DFT results

According to vdW-DF-C09, Pd2CuAuZn (Cmcm, orthorhombic) has an electronic DOS in a window of about ±0.2 eV centered on the Fermi energy of 0.290 states/eV per atom.
According to BLYP, wurtzite InSb (P63mc) (+2.25% shear strain between [11-20] and [0001]) has a strain energy per atom of 0.876 meV per atom and a σ_shear of 0.310 GPa.
At the PBE0 level, PbLaAgSe3 (P21/m, monoclinic) shows a computed minimum direct band gap of 2.699 eV and a median energy of optical excitations of 5.304 eV.
At the BEEF-vdW level, Cu2CdSnTe4 (I-42m, tetragonal) (+2.4% equibiaxial strain in (110)) shows a cell volume per atom of 33 Å³/atom.
According to PBEsol, W3Ni4 (I4/mmm, tetragonal) has an electronic DOS in a window of about ±0.2 eV centered on the Fermi energy of 0.935 states/eV per atom.
At the AM05 level, Hg4AgAl3 (P4/mmm, tetragonal) shows a computed band gap of 0.0 eV.
According to SOGGA, potassium cyanide (Cc, monoclinic) (P = 0.5 GPa) has a computed band gap of 5.2 eV.
According to PET-OMat-S (machine-learned potential), silver tetracyanoborate (P-43m, cubic) (+1.6% biaxial strain parallel to (001), zero out-of-plane strain) has a strain energy per atom of 2.027 meV per atom and a mean biaxial stress (tension positive) of 1.021 GPa.
At the CHGNet 0.3.0 (machine-learned potential) level, cubic SrVO3 (Pm-3m) (+1.5% uniaxial strain along [110], other dimensions held) shows a strain energy per atom of 1.555 meV per atom and a uniaxial stress (tension positive) of 2.853 GPa.
According to rVV10, tetradymite-type Sb2SeTe2 has a c44 of 21.42 GPa and a ν (Hill average) of 0.254.
At the revTPSS level, VMoPt4 (Pmmm, orthorhombic) shows a computed band gap of 0.0 eV.
According to r2SCAN, Au7Zn2 (P-31m, trigonal) has a mass per unit volume of 16.45 g cm⁻³, a mean NN distance of 2.721 Å, a lattice constant a of 5.149 Å, a c-axis length of 6.637 Å and an average nearest-neighbor distance at the 12-coordinate Zn site of 2.843 Å.
At the PBEsol level, Co9InSn2 (P-3m1) shows a ΔE_f of 0.1 eV per atom.
According to PBEsol, Lu2PBi (P4/nmm, tetragonal) has a ΔE_f of -0.8 eV per atom.
According to LDA, C10Br8N2 (P21/c, monoclinic) has a ΔE_f of 0.4 eV per atom.
At the PBEsol level, PtNi7 (P-6m2) shows a ΔE_f of 0.0 eV per atom.